| crystal | space group | case | method | remark | result |
|---|---|---|---|---|---|
| orthorhombic SrYHf2N4 | Imma | - | r2SCAN | - | mean atomic volume 13.5 Å³ per atom |
| cubic MnNbTe(111) | F-43m | spin polarization neglected | r²SCAN+rVV10 | may be polar | surface formation energy 1.93 J/m2 |
| tetragonal Mn8FeGe7N16 | P-4 | - | r2SCAN | - | bulk modulus K 165 GPa |
| tetragonal MnAlSi | I4mm | - | HSE06 with spin-orbit coupling where it matters, at 300 K | - | valence-band DOS effective mass md* from HSE06 2.92 m_0 |